1. hexagonal BiPd (P6<sub>3</sub>/mmc), monocrystalline with (10-11) top facet, current flow along [-12-10], zero surface specularity: r2SCAN + a Boltzmann size-effect model (remark: not checked against measurements; its bulk resistivity comes from a calculation that missed its lab check) square-wire resistivity at 295 K and 5 nm linewidth 31.9 μΩ-cm, square-wire resistivity at 295 K and 10 nm linewidth 21.0 μΩ-cm, square-wire resistivity at 295 K and 20 nm linewidth 15.5 μΩ-cm
2. wurtzite gallium nitride (P6<sub>3</sub>mc), Ir interstitial defect (Ir<sub>i</sub>), μ<sub>tot</sub>(q = 0) = 1 μB, μ<sub>tot</sub>(q = -1) = 0 μB: HSE06 hybrid DFT (remark: from an extrapolated curve; such barriers missed their lab check, and real ones can be far lower) classical hole capture barrier at charge -1 from the configuration coordinate diagram 2.06 eV
3. gas-phase reaction IrCp(chd) + H2 → IrH(chd) + CpH, chd: 1,3-cyclohexadiene: r2SCAN-D4//PBE0-D3(BJ) (remark: not checked against measurements) ΔH<sub>rxn</sub> at 298 K 235.4 kJ/mol
4. gaseous MoCpBr⁺, quartet, cation of: bromo(cyclopentadienyl)molybdenum: r2SCAN-D4//ωB97X-D3(BJ) (remark: the doublet is spin-contaminated, so the true gap may differ much) change in electronic energy from quartet to doublet 0.55 eV
5. gas-phase ligand-exchange reaction BF<sub>3</sub> + BCl<sub>3</sub> → BClF<sub>2</sub> + BCl<sub>2</sub>F: ωB97X-D3(BJ) r_B–Cl (new bond in product 1) 1.74 Å, Mayer bond order of the new B-Cl bond in the first product 1.30, Hirshfeld partial charge on the B atom of the first product 0.34 e, new B–F bond length in the second product 1.32 Å, Mayer bond index for the B-F bond formed in the second product 1.27, charge on the boron centre in the second product by Hirshfeld partitioning 0.25 e
6. aqueous conversion of [VO2Cl2(OH)]²⁻ (trigonal bipyramidal, singlet) to [VO2Cl2(OH)(H2O)]²⁻ (octahedral, singlet), water gained or lost referenced to the liquid: ωB97M-V/SMD//B3LYP-D4 with 12 explicit outer waters and a learned potential's vibrations (remark: not checked against measurements; unsure by about 10 kJ/mol) standard free energy change ΔG° at 25 °C 6.0 kJ/mol
7. the gas-phase ion-pair formation e⁻ + SO(OH)2 → SO(OH)⁺ + OH⁻ + e⁻, parent molecule: sulfurous acid: CCSD(T)//ωB97X-D3(BJ) (remark: not checked against measurements) thermochemical threshold E<sub>th</sub>(0 K) 10.10 eV
8. amorphous indium gallium zinc oxide with an atomic ratio of In:Ga:Zn = 3:1:2, O atom (neighbours Ga at 1.82 Å (which has 4 O), Zn at 1.92 Å (4 O), Zn at 1.94 Å (3 O); 3.19 Å from the defect) at interstitial H (charge -1; as H on metal; nearest metals Zn at 1.6 Å, In at 2.1 Å, Zn at 2.6 Å, Zn at 2.7 Å and Zn at 3.1 Å): HSE06 on r2SCAN geometries (remark: such values missed their lab check; a learned potential made the glass; usually not the lowest form at this charge) ¹⁷O QCC (C_Q) 4.19 MHz, EFG asymmetry parameter η 0.73